First-principles data

At the LDA level, the (100) surface plane of Be2SrN2 (No. 140) (11.2 Å thick) (remark: doubtful: it includes the strain energy of another functional's geometry) shows a surface formation energy of 2.39 J/m². At the LDA level, the (10-10) surface of NbW2 (P-3m1) (7.8 Å film) shows a density of electronic states g(E) within roughly 0.2 eV on either side of the Fermi level of 0.979 states/eV per atom. According to LDA, the (001) surface of Ni8ZnSi2 (Immm) (10.6 Å film) has a WF of 5.15 eV. According to r2SCAN, a Sn dopant on a Bi site in a sheet of Bi2NiF8 (1/6 substitution) (remark: not the ground state) has a total spin moment ms of the cell of 7 μ_B and a highest spin moment of any atom of 1.753 μ_B.